MgZnO2 in space group Pmc2₁ with 3.12% Mo substitution on the Zn sublattice, 6.6×10²⁰ cm⁻³, ordered alloy, periodic array of neutral dopants, at the undoped r2SCAN lattice, site symmetry 1, no spin-orbit coupling by TASK on r2SCAN geometries (remark: not checked against measurements; another form is close in energy, and other methods may prefer it; its carriers are neither clearly free nor bound) -> theoretical mean energy of the 2nd-lowest majority-channel Mo d in-gap level relative to the valence band top 2.63 eV, theoretical bottom of the second-lowest majority-spin Mo d level in the gap (above the valence band edge) 2.62 eV, theoretical top of the second-lowest majority-spin Mo d level in the gap (above the valence band edge) 2.63 eV, filling of the second-lowest majority-spin Mo d level in the gap 100 %, share on Mo of the second-lowest majority-spin Mo d level in the gap 79 %
MgZnO2 (Pmc21) with Mo on 6.25% of the Mg sites (1.3×10²¹ cm⁻³), ordered alloy, periodic array of neutral dopants, at the undoped r2SCAN lattice, site symmetry 1, no spin-orbit coupling by LAK on r2SCAN geometries (remark: not checked against measurements; another form is close in energy, and other methods may prefer it) -> theoretical mean energy of the 2nd-lowest majority-channel Mo d in-gap level relative to the valence band top 2.74 eV, theoretical bottom of the second-lowest majority-spin Mo d level in the gap (above the valence band edge) 2.62 eV, theoretical top of the second-lowest majority-spin Mo d level in the gap (above the valence band edge) 2.98 eV, filling of the second-lowest majority-spin Mo d level in the gap 100 %, share on Mo of the second-lowest majority-spin Mo d level in the gap 68 %